Compound  Symmetry  Theory  Result  experiment
Rb2Sr2NpS6  C2/m  HSE06  calculated least direct gap 1.76 eV  -
Bi$_{2}$SiO$_{5}$  Cmc2$_{1}$, No. 36  HSE06  calculated least direct gap 4.02 eV; calculated band gap with spin-orbit coupling 3.68 eV; calculated least direct gap with spin-orbit coupling 3.74 eV  -
Ba$_{3}$Bi$_{4}$O  P2$_{1}$/c, No. 14  HSE06  calculated least direct gap 0.20 eV; calculated band gap with spin-orbit coupling 0.11 eV; calculated least direct gap with spin-orbit coupling 0.12 eV  -
Ca$_{2}$AlTiSi$_{2}$O$_{9}$F  P-1, No. 2  HSE06  calculated least direct gap 4.88 eV; calculated band gap with spin-orbit coupling 4.87 eV  -
RbKCdBr4  P21/m  HSE06  calculated least direct gap 4.39 eV; calculated band gap with spin-orbit coupling 4.33 eV  -
BaAg$_{8}$S$_{5}$  P2$_{1}$/m, No. 11  HSE06  calculated least direct gap 1.76 eV; calculated band gap with spin-orbit coupling 1.32 eV  -
LaZnPO  R-3m, No. 166  HSE06  calculated least direct gap 1.95 eV; calculated band gap with spin-orbit coupling 1.93 eV  LaZnPO (P4/nmm): band gap = 1.5 eV (approximate); LaZnPO (phase not stated): optical gap = 1.7 eV (direct allowed; weak absorption tail below 3 eV, assigned with bulk data and calculations, optical absorption)
RbGaZrCl6  P-31c  HSE06  calculated least direct gap 3.66 eV; calculated band gap with spin-orbit coupling 3.59 eV  -